DFT results

We ran RPBE//rev-vdW-DF2 on Ir(cyclo[CCH2CH2CHCHCH2CH2CH])(EtCp)(a) → Ir(EtCp)(a) + cyclo[CCH2CH2CHCHCH2CH2CH](a) on the Ir(211) facet (remark: an adsorbate's ring lies on the surface, and has nearly left its metal; the saddle has no imaginary mode on a rigid slab) and found that its ETS − EIS, with the adsorbed reactant as initial state is 0.22 eV.